Calculated properties

Y<sub>2</sub>Se<sub>3</sub> (yttrium(III) selenide), neutral vacant yttrium site (Vac<sub>Y</sub>) in a sheet, supercell size: 35 atoms by vdW-DF-C09 -> net spin moment of the cell 3 μB, largest spin moment on one atom 0.664 μB
YIn<sub>2</sub>AlO<sub>6</sub> (space group R3), cerium-for-yttrium substitution (Ce<sub>Y</sub>), doped with 25% cerium by DFT (PBE) -> net spin moment of the cell 1 μB, largest spin moment on one atom 1.000 μB
GaBP<sub>2</sub> (space group R3m), neutral vacant gallium site (Vac<sub>Ga</sub>), +1% biaxial strain in the (0001) plane (cubic {111}), 28-atom supercell by DFT (PBE) (remark: doubtful) -> net spin moment of the cell 0.242 μB, largest spin moment on one atom 0.033 μB
K<sub>4</sub>ZnP<sub>2</sub> (space group R-3m), neutral vacant potassium site (Vac<sub>K</sub>) (10-fold site), biaxially strained by +1% in the (0001) plane, cell of 28 atoms by DFT (PBEsol) -> net spin moment of the cell 1 μB, largest spin moment on one atom 0.051 μB